Calculated properties

Formula	Symmetry	System	Functional	Remark	Result
Ni3/H-Si(111), with one H on every top Si atom	-	lowest-energy configuration found, surface reaction allowed	r²SCAN+rVV10	this method missed its lab check; an atom lies within the surface; includes the cost of raising sunken adatoms to the surface; it reacts with the surface, and a lower structure may well be missing	E_b/n relative to isolated adatoms (positive = attractive) 0.12 eV
Co	P6₃/mmc, #194	F trapped at a vacancy, FM, equilibrium vacancies, p(HF) = p(H₂) = 1 bar, compound formation neglected	RPBE	not checked against measurements	log₁₀ c_eq (dissolved F atoms per host atom, T = 100 °C) -49.1; log₁₀ c_eq (dissolved F atoms per host atom, T = 400 °C) -28.8; log₁₀ c_eq (dissolved F atoms per host atom, T = 800 °C) -19.2
amorphous Ga-Zn-O with Ga:Zn = 1:1	-	Zn atom (neighbours O at 1.84, 1.90 and 1.97 Å; nearest metal Ga at 3.05 Å), melt-quench model no. 3, without defects	r²SCAN ΔSCF	not checked against measurements; a learned potential made the glass	Zn 2p core-level binding energy shift relative to the Zn average in the defect-free film 0.63 eV
bare W(110)	-	adsorbed product of the step Ni(CO)4 → Ni(CO)3* + CO*, coverage 0.88 per nm²	r²SCAN on r²SCAN+rVV10 geometries	the product may have lower forms	work function after adsorption 5.30 eV
amorphous In-Zn-O with In:Zn = 5:1	-	O atom (bonded to 2 In and 1 Zn at 1.85 to 2.04 Å), melt-quench model no. 4, without defects	r2SCAN	such values missed their lab check; a learned potential made the glass	¹⁷O quadrupolar coupling constant C_Q 5.06 MHz; EFG tensor asymmetry 0.18
oxidative addition (OA) saddle point of the gas-phase reaction RuCl₂(CO)₂ + HI → RuHCl₂I(CO)₂	-	step 1 of 2 on the singlet surface	ωB97X-D3(BJ)	-	imaginary frequency magnitude 738 1/cm; Σq_Hirshfeld (atoms of reactant 1) -0.17 e
zincblende SiGe	-	vacancy–oxygen complex (V(Ge)–Oᵢ), atomically ordered alloy, net magnetization 1 μB/cell (q = -1), 0 μB/cell (q = -2)	r2SCAN	the same atoms are lower as another defect; such values missed their lab check	emission FWHM at 0 K for hole capture in charge state -2 0.09 eV
hydroxylated monoclinic HfO₂ (001) facet with 7.6 μ-OH groups per nm²	-	Cl atom (in ClHf; bonded to Hf) of the adsorbed product of the step O-H* + (O)2HfCl2* → (O)3HfCl* + HCl (earlier: HfCl4 binds at O-H and loses Cl as HCl, then the grafted group loses Cl as HCl to another O-H), surface coverage 0.95 nm⁻²	r²SCAN+rVV10	the product may have lower forms	bonded Cl–Hf distance 2.36 angstrom; Δz above the uppermost heavy atom of the adsorbate-free surface 3.2 angstrom
reaction Al(CH3)* → Al* + CH3* on Al-terminated Al3Ta(110) precovered with 17.2 Al per nm²	-	supercell area of 1.4 nm²	rev-vdW-DF2	this method puts whole depositions too far uphill; the surface itself rearranges	ΔE of reaction with adsorbates at infinite separation 0.50 eV
gas-phase dissociative ionization e⁻ + CoFCl(tmeda) → CoCl(tmeda) + F⁺ + 2 e⁻	-	tmeda: tetramethylethylenediamine	r²SCAN-D4//ωB97X-D3(BJ)	not checked against measurements	thermodynamic threshold (T = 0 K) 22.60 eV
hydroxylated monoclinic ZrO₂ (1̄11) facet with 4.5 μ-OH groups per nm²	-	surface O atom (bonded to 3 Zr, and to Si of the adsorbate; 0.9 Å below the adsorbate-free surface's top heavy atom) beside intact adsorbed SiF4, surface coverage 0.75 nm⁻²	r²SCAN+rVV10	a bond of the surface opens	minimum O–Zr bond length 2.24 angstrom; largest bonded O–Zr distance 2.34 angstrom; O–Si(ads) bond length 1.78 angstrom
CH₃N(CH)CH₂* → CH₃NCH₂* + CH* on Pt(111)	-	-	RPBE//rev-vdW-DF2	-	activation energy from the adsorbed reactant 1.60 eV